{"compound": "a-InGaZnO4", "system": "In atom (bonded to 6 O; 3.78 Å from the defect) at an O vacancy (charge 0; the missing O was bonded to 1 In, 1 Ga and 2 Zn; nearest metals Zn at 1.5 Å, Ga at 2.0 Å, Zn at 2.3 Å, In at 2.9 Å and Ga at 3.3 Å)", "method": "r2SCAN meta-GGA", "remark": "such values missed their lab check, which had only other elements; a learned potential made the glass", "¹¹⁵In nuclear quadrupole coupling constant (C_Q) [MHz]": 155, "electric-field-gradient (EFG) asymmetry η": 0.70}